Calculated properties

TaBa₃NaO₆ (R-3c), hafnium substituting for tantalum (Hf_Ta), 1 in 4 by DFT (r2SCAN) -> net spin magnetic moment per cell 1 μB, maximum spin magnetic moment on a single atom 0.097 μB
GeBi4Te7 (P-3m1), Nb substituting for Bi (site 2 of 2), 1 in 12 by r2SCAN+rVV10 -> net spin magnetic moment per cell 2 μB, maximum spin magnetic moment on a single atom 1.599 μB
In₂ZnS₄, neutral missing sulfur atom (v_S) (next to 3 Zn) in a sheet, 28-atom cell by DFT (LDA) -> net spin magnetic moment per cell 0.000 μB, maximum spin magnetic moment on a single atom 0.000 μB
MoMgF₆ (R-3), indium substituting for molybdenum (In_Mo), 1 in 4 by hybrid DFT (HSE06) -> net spin magnetic moment per cell 5 μB, maximum spin magnetic moment on a single atom 1.456 μB
Al₅InAs₆ (P1), neutral aluminum on the arsenic site (Al_As) (site 3 of 3), 36-atom cell by DFT (PBEsol) (remark: doubtful: the moment doesn't fit the electron count, so bands are partly filled on this k-mesh) -> net spin magnetic moment per cell 1.003 μB, maximum spin magnetic moment on a single atom 0.143 μB
AlGaFe (I4mm), neutral iron on the gallium site (Fe_Ga), 27-atom cell by DFT (PBEsol) (remark: doubtful: the moment doesn't fit the electron count, so bands are partly filled on this k-mesh) -> net spin magnetic moment per cell 5.296 μB, maximum spin magnetic moment on a single atom 2.747 μB
HfV2O7 (Pa-3), C substituting for O (next to 2 V), 1 in 28 by PBEsol+SOC -> net spin magnetic moment per cell 2.002 μB, largest absolute orbital contribution to an atom's magnetic moment 0.000 μB
ZnCaRb₂F₆ (Fm-3m), sulfur substituting for fluorine (S_F), 1 in 24 by DFT (r2SCAN) -> net spin magnetic moment per cell 1 μB, maximum spin magnetic moment on a single atom 0.566 μB